Calculated properties

| Formula | Case | Method | Bond length between tellurium and the ligand's alcohol O [Å] | Minimum Te–O_carboxyl bond distance [Å] | Longest bonded Te–O(carboxy) distance [Å] | d$_{min}$(Te–OH) [Å] | Longest Te–O(hydroxide) bond length [Å] | Te–O(water) bond distance [Å] |
|---|---|---|---|---|---|---|---|---|
| aqueous-phase [Te(C$_6$H$_6$O$_7$)(OH)$_2$(H$_2$O)] | distorted octahedral, singlet, ligand bound by 1 alcohol O and 2 carboxyl O, protonated at carboxyl O ×2; ligand, in any protonation state: citrate | B3LYP-D4/C-PCM with no outer waters | 2.016 | 2.269 | 2.829 | 1.965 | 1.990 | 2.697 |